Calculated properties

Q: What does r²SCAN give for Li₂PbCuF₈ in Cmmm, no. 65?
A: The E_f is -2.38 eV/atom.

Q: What does r²SCAN give for Sc4IrZn2Ga in R-3m?
A: The E_f is -0.69 eV/atom.

Q: What does r²SCAN give for CaLa₂MgNi in P4/mmm, no. 123?
A: The E_f is -0.07 eV/atom.

Q: What does r²SCAN give for Hf₂ON₂ in P1, no. 1?
A: The E_f is -2.47 eV/atom.

Task: estimate the r²SCAN result for Ce₅Ir₄ in Pnma, no. 62.
Answer: E_f -0.78 eV/atom

Task: estimate the r²SCAN result for Fe₄Ni₅Pd₂ in C2/m, no. 12.
Answer: E_f -0.03 eV/atom

Task: estimate the r²SCAN result for ZnIr2Se4 in Fd-3m.
Answer: E_f -0.49 eV/atom

Task: estimate the r²SCAN result for Sc₆CrTe₂ in P-62m, no. 189.
Answer: E_f -0.61 eV/atom

Task: estimate the r²SCAN result for SrIr₂Al₁₀ in Cmcm, no. 63.
Answer: E_f -0.56 eV/atom

Task: estimate the r2SCAN+rVV10 result for C16H10AgClN4O6 in P-1.
Answer: E_f -0.05 eV/atom

Q: What does r²SCAN give for ZnScAlO4 in Imma?
A: The E_f is -2.99 eV/atom.

Q: What does r²SCAN give for Y₃NiIr₂In₃ in P-62m, no. 189?
A: The E_f is -0.74 eV/atom.